Computed values

[r2SCAN meta-GGA] nitrogen vacancy in a stack of a-Al2O3 between two TaN(001) electrodes, interface 1, electrode-side interfacial plane, coordination 1 Al + 5 Ta, 8.0×10^13 cm^-2 (remark: one site in one model): shortest distance across the vacancy, Ta-Ta = 2.78 Å
[DFT-LDA] Pca2₁ ZrO2 with Ca on 3.12% and Mo on 3.12% of the cation sites, mechanically free, single Zr30CaMoO64 SQS, monodomain, long axis as 1, polarization as 3, sign of P taken from the fluorite reference (remark: not checked against measurements): elastic constant C44 = 83 GPa, elastic constant C55 = 89 GPa, elastic constant C66 = 124 GPa
[RPBE//rev-vdW-DF2] AlH(CH3)Br* → Al(CH3)Br* + H* on the Al-terminated Al3Ti(110) surface: activation barrier from the adsorbed reactant = 0.22 eV, energy of the transition state relative to the gas-phase reactant = -0.95 eV
[r²SCAN-D4//PBE0-D3(BJ)] the gas-phase reaction W(OEt)5 → WH(OEt)4 + MeCHO (remark: not checked against measurements): reaction enthalpy at 298 K = 180.8 kJ/mol
[harmonic transition-state theory on r²SCAN+rVV10//rev-vdW-DF2] H2* + F* → HF* + H* on the mixed aluminum–iridium-terminated (110) surface of IrAl (remark: the same calculation in rev-vdW-DF2 missed its lab check on barriers; only an estimate, as no saddle converged): log10 of the forward rate constant in s⁻¹ (200 °C, per site at unit coverages) = 12.8, log10 of the forward rate constant in s⁻¹ (300 °C, per site at unit coverages) = 12.4, log10 of the forward rate constant in s⁻¹ (400 °C, per site at unit coverages) = 12.1, log10 of the backward rate constant in s⁻¹ (300 °C, per site at unit coverages) = 11.6
[r²SCAN+rVV10] bare Co(0001), (dimethylamino)trimethylsilane adsorbed, 0.84 nm² cell: change in the cell's dipole moment on adsorption (positive if its positive end points outward) = 0.72 e Å, change in work function on adsorption = -1.55 eV, zero-point correction to the adsorption energy = 0.01 eV, harmonic entropy of adsorption (250 °C, 1 bar) = -197 J/(mol K)
[r2SCAN meta-GGA] amorphous In-Ga-Zn-O (In:Ga:Zn = 3:2:1), In atom (neighbours O at 2.04, 2.05, 2.05 and 2.12 Å; nearest metal Ga at 3.28 Å; 2.5 Å from the defect) at an O vacancy (charge +1; the missing O was bonded to 3 In and 1 Ga; nearest metals In at 1.9 Å, In at 2.3 Å, In at 2.5 Å, Ga at 2.8 Å and In at 3.8 Å) (remark: not checked against measurements; a learned potential made the glass; it may ionize in a larger cell; this method's Ga and In couplings were 30 to 70% too small in two measured radicals; the isotropic part lacks core polarization; this form is never the stable one in HSE06): isotropic ¹¹⁵In hyperfine coupling = 264 MHz, principal ¹¹⁵In hyperfine value (smallest in size) = 258 MHz, principal ¹¹⁵In hyperfine value (middle in size) = 260 MHz, principal ¹¹⁵In hyperfine value (largest in size) = 276 MHz
[r²SCAN+rVV10] interstitial O at the coincidence interface of Al-terminated θ-CuAl2(001) with two sheets of graphene, a single solute atom per 1.08 nm², 3:20 in-plane cell ratio, misoriented by 15°, graphene strained 3.5%/-0.4% (remark: not checked against measurements; an idealized interface, with no sites tried inside the graphene): free-surface segregation energy from an interstitial site in bulk CuAl2 (negative if bound) (solute on the graphene fracture surface) = 4.86 eV
[HSE06 on r²SCAN geometries] In2O3 in the amorphous phase, O atom (bonded to 3 In; 3.32 Å from the defect) at an O vacancy holding one H (charge -1; as H on metal; the missing O was bonded to 3 In; nearest metals In at 1.4 Å, In at 1.9 Å, In at 2.3 Å, In at 3.1 Å and In at 3.8 Å) (remark: such values missed their lab check; a learned potential made the glass; metals trap two of the electrons, and in HSE06 such forms are almost never as stable as charge +1): quadrupole coupling C_Q of ¹⁷O = 4.61 MHz
[HSE06 hybrid DFT] vacant O site near the boundary between non-crystalline ZrO2 and non-crystalline Al2O3, layer: amorphous Al2O3, distance from interface 2: 0.5 Å, bonded atoms: 2 Al + 1 Zr (remark: one site in one model; a nearby site is lower; a lower state of another sort isn't counted; a lower structure may be missing; this method missed its lab check): transition level above valence band of amorphous ZrO2 (+2/+1) = 2.95 eV, transition level below conduction band of amorphous ZrO2 (+2/+1) = 2.11 eV, transition level above valence band of amorphous Al2O3 (+2/+1) = 2.57 eV, transition level below conduction band of amorphous Al2O3 (+2/+1) = 2.87 eV
[rev-vdW-DF2//r²SCAN+rVV10] (0001) face of beta-Si3N4 carrying 6.0 silicon-hydrogen bonds and 6.0 NH groups per square nanometre, reaction RuO4 → RuO4(H)* (in which the surface's Si-H bond parts, with what it took from the surface in brackets), 1.50 nm² of surface per supercell (remark: r2SCAN+rVV10 missed its lab check on barriers; an electron probably moves on adsorption; the path was followed in a higher electronic state): activation barrier (from the adsorbed state) = 0.40 eV
[r²SCAN + T-matrix and Boltzmann transport] wurtzite AlN (P63mc), Bi at the Al position, neutral defect, directionally averaged (remark: this method missed its lab check): lattice thermal conductivity at 300 K (1e17 defects/cm³) = 339 W/(m K), lattice thermal conductivity at 300 K (1e18 defects/cm³) = 316 W/(m K), lattice thermal conductivity at 300 K (1e19 defects/cm³) = 237 W/(m K), lattice thermal conductivity at 300 K (1e20 defects/cm³) = 95.9 W/(m K), lattice thermal conductivity at 300 K (1e21 defects/cm³) = 22.0 W/(m K)
[LAK on r²SCAN geometries] amorphous In-Ga-Zn oxide (In:Ga:Zn = 2:2:1), O atom (bonded to 2 In and 1 Ga; 3.40 Å from the defect) at interstitial H (charge -1; as H on metal; nearest metals In at 1.7 Å, In at 3.1 Å, In at 3.2 Å, Ga at 3.4 Å and Ga at 3.5 Å) (remark: such values missed their lab check; a learned potential made the glass; usually not the lowest form at this charge; includes a lasting rearrangement of the glass): quadrupole coupling C_Q of ¹⁷O = 5.54 MHz
[ωB97M-V//ωB97X-D3(BJ)] Rh(CH2CHCH2)2(N(CH3)2) + SiH3CH2CHCH2 product channel of the gas-phase Rh(CH2CHCH2)3 + SiH3N(CH3)2 reaction (remark: not checked against measurements): transition-state enthalpy at 298 K (relative to the separated reactants, singlet path, step 2 of 2) = 127.7 kJ/mol
[DD-PBE0] Cl interstitial in amorphous In-Ga-Zn-O (In:Ga:Zn = 1:3:6), at a site where it rests at charge -1 as a chloride ion, with Cl bonded to Zn at 2.53 Å, Ga at 2.58 Å, Zn at 2.71 Å, Zn at 2.77 Å, In at 2.84 Å, Fermi level at the conduction band minimum, against ½Cl2 (remark: a learned potential made the glass; not checked against measurements; one site in one model): formation energy (charge -1) = -1.37 eV
[DFT (PBEsol)] O at the Σ5 (210)[001] symmetric tilt grain boundary in fcc Cu, one solute atom per 0.86 nm² (remark: only its sign in r2SCAN was checked against measurements): Rice-Wang change in the work of separation per solute atom (negative if embrittling) (solute left where the cleavage finds it) = -1.04 eV